Calculated properties

clean Ru(0001) vs. amorphous SiO2 with 4.1 OH/nm², initial uptake of tricarbonyl(trimethylenemethane)ruthenium after the inhibitor 1-hexyne (100 Pa; a layer with a one-molecule gap in each cell wherever it stays), partial pressure of the precursor: 10 Pa
functional: transition-state theory on optB88-vdW//r2SCAN+rVV10 (no better than guessing on published processes)
remark: r2SCAN+rVV10 missed its lab check on sticking probabilities; first steps on ideal surfaces, not a film's selectivity; one patch of a glass that a learned potential made; the limits are for a further step that takes 1 s or no time; the reference surface relaxed to a lower form; the slab has a lower form; this approach missed its lab check on selectivity; uptake on Ru(0001) is rough
lower bound on the uptake rate on Ru(0001) relative to that on SiO2 at 250 °C, as log10: -22.1
lower bound on the uptake rate on Ru(0001) relative to that on SiO2 at 350 °C, as log10: -18.4
upper bound of log_10(r_Ru(0001)/r_SiO2), r = uptake rate, at 250 °C: -19.8
upper bound of log_10(r_Ru(0001)/r_SiO2), r = uptake rate, at 350 °C: -14.5

diamond cubic Si (Fd-3m), substitutional scandium (Sc_Si), charge 0, spin 1/2, about Cs symmetry, nucleus: Sc with 4 Si at 2.61 to 2.67 Å, part of the defect, 2.67 Å from the atom with the most spin
functional: DD-PBE0 on HSE06 geometries
remark: transition-metal guests' couplings missed their lab check; sensitive to the k-mesh; rough, as it's sensitive to the k-mesh
Fermi contact hyperfine coupling of ⁴⁵Sc: 17.4 MHz
(A_∥ − a_iso)/2 for the ⁴⁵Sc nucleus: 20.5 MHz

PCl3 adsorbed on bare monoclinic ZrO2(-111), coverage 0.75 per nm², reacted: split into PCl2 (on O and Zr) and Cl (on Zr), 1 P-Cl bond opened
functional: r2SCAN+rVV10
remark: not checked against measurements; other products may be lower
reactive adsorption energy from the gas (negative if exothermic): -3.08 eV

amorphous indium-zinc oxide (1:3 In:Zn), Zn atom (bonded to 4 O; 3.67 Å from the defect) at an O vacancy holding one H (charge +1; as H on metal; the missing O was bonded to 1 In and 3 Zn; nearest metals Zn at 1.7 Å, In at 2.1 Å, Zn at 2.2 Å, Zn at 2.5 Å and Zn at 3.1 Å)
functional: r²SCAN
remark: such values missed their lab check; a learned potential made the glass
⁶⁷Zn C_Q: 23.8 MHz
η (EFG): 0.73